Simulation summary

DD-PBE0 on HSE06 geometries predicts that a nearest-neighbor V_O–Sr_Hf pair in monoclinic HfO₂ (charge +1, spin 1/2, on the O site with 3 Hf at a mean 2.08 Å, about C1 symmetry, nucleus: Hf with 7 O at 2.02 to 2.26 Å, 4.19 Å from the atom with the most spin) (remark: this charge is never the stable one; the isotropic part lacks core polarization) has an isotropic ¹⁷⁷Hf hyperfine coupling a of 1.98 MHz and an axial ¹⁷⁷Hf hyperfine coupling b (A∥ = a + 2b) of 1.17 MHz.